Computed values

1. In substituting for one Si atom at a depth of 4.6 Å in Si-terminated NiSi2(111): rev-vdW-DF2 (remark: this method missed its lab check on pure metals) substitutional impurity formation energy (μ_In set by gaseous InH3 minus 3/2 H2, μ_Si by bulk solid Si) -1.24 eV
2. elementary step Al(N(CH3)2)3Cl* → Al(N(CH3)2)3* + Cl* over the Al–Ir-terminated (110) surface of IrAl: r2SCAN+rVV10//rev-vdW-DF2 (remark: this method puts whole depositions too far uphill) energy change of the surface reaction, each species adsorbed on its own -0.02 eV
3. cleavage of the Si–F bond in the Si(SiH3)3–F cluster model of halogen-etched silicon by OH⁻ in aqueous solution, 3 additional explicit water molecules, 1 M etchant, associative mechanism: r2SCAN-D4/SMD//B3LYP-D4 (remark: this method missed its lab check; the change with temperature is unreliable; rough, as its top isn't a saddle) log10 of the Eyring rate constant per bond (s⁻¹) at 80 °C and 1 M etchant 8.2
4. gaseous AuMe(C2H4)⁻, doublet, anion of: (ethylene)(methyl)gold: ωB97X-D3(BJ) zero-point vibrational energy 2.307 eV